The (001) surface of La3Ag2In4 (space group C2/m) (ending in In over La) was studied in DFT-r2SCAN, where its mean in-plane tensile surface stress equals 1.2 N/m.
Within r²SCAN+rVV10 with HSE06 band edges, magnesium at the indium position in InSb-I (Δμ at the growth limit of lowest defect ΔH<sub>f</sub>) is found to have a ΔE<sub>f</sub>(q = 0) with the Fermi energy at the VBM of 0.57 eV and a ΔE<sub>f</sub>(q = -1) with the Fermi energy at the VBM of 0.59 eV.
Within DFT-r2SCAN, La<sub>5</sub>Ir<sub>2</sub>O<sub>12</sub> (space group C2/m) is found to have a magnetic moment per atom of 0.00 μB/atom.
A chemically disordered alloy of Fe<sub>0.125</sub>Cd<sub>0.875</sub>Se (space group P6<sub>3</sub>mc) was studied in r²SCAN+rVV10, where its average sphere-integrated spin moment magnitude per Fe atom equals 3.37 μB.
Within r²SCAN+rVV10 with HSE06 band edges, Tb on Ba's site in BaTb2S4 (space group Pnma) (remark: 4f levels left out) is found to have a (0/+) defect level above the top of the valence band of 2.55 eV and a (0/+) defect level below the bottom of the conduction band of 0.03 eV.
Mn on Zn's site in Zn4P6N12S (space group I-43m) was studied in DFT-HSE06, where its (0/+) defect level above the top of the valence band equals 0.43 eV and its (0/+) defect level below the bottom of the conduction band equals 5.40 eV.
A titanium antisite on the magnesium site in double perovskite La<sub>2</sub>MgTiO<sub>6</sub> (Δμ at the growth limit of lowest defect ΔH<sub>f</sub>) was studied in r²SCAN with HSE06 band edges, where its formation energy with the Fermi level at midgap equals -2.99 eV.
A sulfur vacancy in Cd<sub>2</sub>ZnSe<sub>2</sub>S (space group Cmc2<sub>1</sub>) (Δμ at the growth limit of lowest defect ΔH<sub>f</sub>) was studied in r²SCAN+rVV10 with HSE06 band edges (remark: further charges may be stable), where its ΔE<sub>f</sub>(q = +2) with the Fermi energy at the VBM equals -0.37 eV, its ΔE<sub>f</sub>(q = +1) with the Fermi energy at the VBM equals 0.81 eV and its ΔE<sub>f</sub>(q = 0) with the Fermi energy at the VBM equals 1.28 eV.